First-principles data

- (001)-oriented BaIn2Ir surface [Cmcm, no. 63], 4.0 Å thick film: DFT-r2SCAN density of states within about 0.2 eV of the Fermi level 0.921 states/eV per atom
- Cs2NiRh2S4, slab cut parallel to the (110) plane, ~8 Å thick, indexed on the ordered crystal's axes, outermost S replaced by Se: DFT-HSE06 density of states within about 0.2 eV of the Fermi level 0.200 states/eV per atom, spin polarisation near the Fermi level 77.16 %, largest spin moment on one atom 0.655 μB
- Ba2YMoO6 [Fm-3m], (110) surface, 11.8 Å film: r2SCAN+SOC density of states within about 0.2 eV of the Fermi level 0.529 states/eV per atom
- LaAu2Zn2 [I4/mmm], (100) surface, 8.2 Å film: DFT-PBEsol density of states within about 0.2 eV of the Fermi level 0.603 states/eV per atom
- (101)-oriented Ru5YZr4 surface [P4/mmm, no. 123], 9.6 Å thick film: r2SCAN+rVV10 density of states within about 0.2 eV of the Fermi level 0.402 states/eV per atom
- (110)-oriented CN2NbTi2 surface [I4mm, no. 107], 10.7 Å thick film: DFT-r2SCAN density of states within about 0.2 eV of the Fermi level 0.360 states/eV per atom
- (100)-oriented CoFe2Ni2Pd surface [C2/m, no. 12], 3.8 Å thick film: DFT-PBEsol density of states within about 0.2 eV of the Fermi level 1.314 states/eV per atom, spin polarisation near the Fermi level -75.84 %, largest spin moment on one atom 2.975 μB
- ordered Ta1.5Nb1.5Pt [R32, no. 155]: r2SCAN+SOC density of states within about 0.2 eV of the Fermi level 1.036 states/eV per atom
- (100)-oriented CoCu2Zr surface [I4/mmm, no. 139], 7.2 Å thick film: DFT-HSE06 density of states within about 0.2 eV of the Fermi level 0.421 states/eV per atom
- Ca2Cu2Ga [C2/c], (010) surface, 11.1 Å film: optB88-vdW density of states within about 0.2 eV of the Fermi level 0.614 states/eV per atom
- (10-10)-oriented Cu2Si surface [P-62m, no. 189], 9.9 Å thick film: DFT (LDA) density of states within about 0.2 eV of the Fermi level 0.297 states/eV per atom
- Al2GaLaPd, slab cut parallel to the (100) plane, ~9 Å slab cut parallel to {100} of the tetragonal parent structure, with Si occupying the outermost Al sites: DFT-HSE06 density of states within about 0.2 eV of the Fermi level 0.386 states/eV per atom
- (0001)-oriented In7Mg2 surface [P-31m, no. 162], 21.9 Å thick film: BEEF-vdW (remark: doubtful: the k-mesh, or the interpolation on it, may be too coarse) density of states within about 0.2 eV of the Fermi level 0.381 states/eV per atom
- (11-20)-oriented CuRu3Ta2Ti2 surface [R3m, no. 160], 10.9 Å thick film: DFT-HSE06 density of states within about 0.2 eV of the Fermi level 0.387 states/eV per atom
- (10-10)-oriented PdRh surface [P-3m1, no. 164], 9.4 Å thick film: DFT-r2SCAN density of states within about 0.2 eV of the Fermi level 1.700 states/eV per atom
- (10-11)-oriented Co6W7 surface [R-3m, no. 166], 12.2 Å thick film: DFT-PBEsol density of states within about 0.2 eV of the Fermi level 1.045 states/eV per atom